When Li2SnS2Se (#36) is calculated with PBEsol+D3 (remark: doubtful: it includes the strain energy of another functional's geometry), the formation energy is -0.94 eV per atom.
We ran HSE06 on the (100) surface of CaCoPdGe2 (#119) (film 6.1 angstroms in thickness) and found that its computed band gap is 0.00 eV.
When WSnS3Se (#25) is calculated with rVV10 (remark: doubtful: the k-mesh, or the interpolation on it, may be too coarse), the lattice constant a is 3.452 Å, the lattice constant b is 11.26 Å and the lattice constant c is 6.855 Å.
We ran PBEsol on the (100) surface of Hf5In2 (#12) (film 12.6 angstroms in thickness) and found that its surface energy is 2.02 J/m².
When the (110) surface of K2NaCrH6 (#225) (film 5.7 angstroms in thickness) is calculated with r2SCAN, the ionization energy is 4.40 eV.
We ran PBEsol on the (010) surface of Sc2Ga3AlN6 (#65) (film 19.2 angstroms in thickness) and found that its computed smallest direct gap is 0.390 eV.
We ran r2SCAN on a neutral Ni vacancy (site 2 of 3) in SrLa2Ni9 (R-3m) (36-atom cell, from the pure elements) (remark: doubtful) and found that its formation energy is 0.58 eV.
When the Sr_{Hf} defect in cotunnite hafnium dioxide (substituted fraction x = 1/16) is calculated with vdW-DF-cx (remark: doubtful: it includes the strain energy of another functional's geometry), the substitution energy is 7.01 eV.
We ran r2SCAN on the neutral V_{Ta} defect in La2TaN3O (#71) (supercell of 35 atoms) and found that its computed widest gap near the Fermi level is 0.879 eV and its computed gap between filled and empty levels is 0.044 eV.
When the P_{O} defect (next to 2 Ta) in pyrochlore calcium pyrotantalate (substituted fraction x = 1/28) is calculated with r2SCAN, the net spin moment of the cell is 1 μB and the largest spin moment on one atom is 0.455 μB.
We ran r2SCAN+D3(BJ) on SnPt2SSe5 (P3m1) and found that its lattice constant a is 3.724 Å and its lattice constant c is 16.74 Å.
When a neutral Pd-on-Mg antisite in MgPd2Ga (Fm-3m) (32-atom cell) is calculated with LDA, the density of states within about 0.4 eV of the Fermi level is 0.407 states/eV per atom.